[r2SCAN] Bi at an Hf site in a-Hf41Si11N48, averaged over sites (remark: not checked against measurements; a learned potential made the glass; only 2 sites gave a value; sites were chosen for an easy hop of the host's atom): binding energy to a neighbouring Hf vacancy (positive if they attract) = -0.38 eV, activation energy of the vacancy hop relative to Hf's own (barrier difference less binding) = -0.40 eV
[PBEsol on r²SCAN geometries] Pt at an Hf site in a-Hf41Si11N48, averaged over sites (remark: not checked against measurements; a learned potential made the glass; some hops differ from the host atom's; some hops don't start from their lowest state; sites were chosen for an easy hop of the host's atom): binding energy to a neighbouring Hf vacancy (positive if they attract) = -0.96 eV